First-principles data

When a Zn atom (bonded to 4 O and 1 H; to 4 O without the defect; 1.97 Å from the defect) at interstitial H (charge -1; as H on metal; nearest metals Ga at 1.8 Å, Zn at 1.8 Å, Zn at 2.0 Å, Ga at 2.7 Å and In at 3.5 Å) in a-InGaZnO₄ (cooling rate 270 K/ps) is calculated with DFT-r2SCAN (remark: not checked against measurements; a learned potential made the glass; usually not the lowest form at this charge; without the cell's charged background, about 0.2 eV higher per unit of positive charge; with the core hole its sign may differ), the ΔEB(Zn 1s, initial state) with respect to the pristine-film Zn average is -0.26 eV and the initial-state Zn 1s core-level binding energy shift relative to the same atom in the defect-free structure is 0.01 eV.
We ran DFT-r2SCAN on a Zn atom (bonded to 4 O; 2.98 Å from the defect) at an O vacancy holding one H (charge +1; as H on metal; the missing O was bonded to 1 In and 2 Zn; nearest metals Zn at 1.9 Å, In at 2.1 Å, Zn at 2.4 Å, Zn at 3.0 Å and Zn at 3.0 Å) in amorphous mixed oxide of indium, gallium and zinc in the atomic proportions 1:3:6 (remark: not checked against measurements; a learned potential made the glass; without the cell's charged background, about 0.2 eV higher per unit of positive charge; with the core hole its sign may differ) and found that its ΔEB(Zn 1s, initial state) with respect to the pristine-film Zn average is 0.20 eV and its initial-state Zn 1s core-level binding energy shift relative to the same atom in the defect-free structure is 0.20 eV.